Simulation summary

DD-PBE0 on HSE06 geometries run on α-aluminum oxide, pair made of a fluorine-on-oxygen substitution and a magnesium-on-aluminum substitution, charge +1, spin 1/2, about C1 symmetry, nucleus: Al with 6 O at 1.85 to 1.95 Å, 1.94 Å from the atom with the most spin (remark: HSE06, which gave the structure, may spread the hole too far) finished: quadrupole coupling eQVzz/h of ²⁷Al = 4.54 MHz, net spin on the atom (in its Voronoi cell) = -0.006 electrons
HSE06 run on wurtzite AlN (P63mc), Ge on Al's site next to a vacancy of N, charge -1, spin 1/2, about Cs symmetry, nucleus: Al with 3 N at 1.94 to 1.98 Å, with the most spin (remark: this charge is never the stable one) finished: quadrupole coupling eQVzz/h of ²⁷Al = 5.41 MHz, field-gradient asymmetry η = 0.78, net spin on the atom (in its Voronoi cell) = 0.182 electrons, net s spin on the atom (in its PAW sphere) = 0.005 electrons, net p spin on the atom (in its PAW sphere) = 0.029 electrons, net d spin on the atom (in its PAW sphere) = 0.019 electrons